We ran DD-PBE0 on HSE06 geometries on a Ti vacancy in rutile (TiO2) (charge -1, spin 1/2, about C1 symmetry, nucleus: Ti with 6 O at 1.80 to 2.37 Å, 3.23 Å from the atom with the most spin) (remark: this charge is never the stable one; the state is in doubt) and found that its isotropic HFCC of titanium-47 is 0.29 MHz, its A_dip(⁴⁷Ti) (A∥ = A_iso + 2A_dip) is -0.39 MHz, its ⁴⁷Ti quadrupolar coupling constant is 29.3 MHz and its N↑ − N↓ in the atom's Voronoi cell is 0.000 electrons.